First-principles data

Task: estimate the SevenNet-0 (machine-learned potential) result for CaIn2SnO6 (R-3).
Answer: C$_{44}$ 32.36 GPa, Poisson's ratio (Hill) 0.281, polycrystalline longitudinal sound velocity 5.358 km s⁻¹, S-wave velocity of the polycrystalline material 2.958 km s⁻¹ and Θ$_{D}$ (elastic) 399.1 K